First-principles data

With PW91, we obtain for an As_Se center (site 2 of 2) in Cd2SeS (P-4m2, tetragonal) (substitution level 1/6) a calculated widest gap near the Fermi level of 0.538 eV and a calculated gap between filled and empty levels of 0.000 eV.
With HSE06@PBE, we obtain for an In_Ga center in Ga3Nb3N8 (P-6, hexagonal) (substitution level 1/6) (remark: doubtful) a calculated widest gap near the Fermi level of 1.963 eV and a calculated gap between filled and empty levels of 1.963 eV.